DFT results

InAlPSb [R3m] by DFT-r2SCAN -> shear modulus (Hill average) 32.95 GPa, Young's modulus (Hill average) 83.72 GPa, elastic constant C11 111.4 GPa, elastic constant C12 38.40 GPa, elastic constant C13 31.61 GPa
Mg7S6Se [Imm2] by PET-OMat-S (machine-learned potential) -> lowest optical phonon at the zone centre (negative if imaginary) 48.45 cm⁻¹